Computed values

[r2SCAN meta-GGA] Tl₃Hf/a-SiO₂ (remark: a learned potential made the glass): effective work function = 3.796 eV, work function of the parted electrode = 3.728 eV, unrelaxed work of separation = 0.078 J/m²
[r2SCAN meta-GGA] Ta2AlC on AlN(0001): interface energy = 1.17 J/m²
[r²SCAN with HSE06 band edges] Os on Ga2AsSb(110) (remark: this method failed a lab check: a barrier's change between two contacts on one III–V crystal; this method failed a lab check: a barrier's change between two nitrides or other such compounds on Si or Ge): electron barrier = 0.15 eV, hole barrier = 0.26 eV
[HSE06 + spin-orbit coupling] CdTe/Cd₀.₅Mg₀.₅Te heterojunction on a (001) CdTe substrate: electron barrier from the first layer into the second = 0.468 eV, hole barrier from the first layer into the second = 0.315 eV, theoretical first layer's gap = 1.266 eV, theoretical second layer's gap = 2.049 eV
[r²SCAN with HSE06 band edges] Rh₂P/β-Ga₂O₃(100) interface (remark: this method failed its lab check): electron barrier = 0.92 eV, hole barrier = 3.27 eV
[r²SCAN+rVV10] HfO₂(111) [Fm3̄m] (distorted by relaxation) grown on Ir(111) [Fm3̄m] (remark: this method missed its lab check): static permittivity of the film's bulk crystal along the normal = 31.9, electronic permittivity of the film's bulk crystal along the normal = 4.93
[r²SCAN+rVV10 with HSE06 band edges] V(110) on an Al₂O₃(112̄0) (corundum structure) substrate: electron barrier = 2.71 eV
[r²SCAN with HSE06 band edges] ZrNi₃/GaN(0001) interface (remark: this method failed its lab check): electron barrier = 1.57 eV, hole barrier = 1.58 eV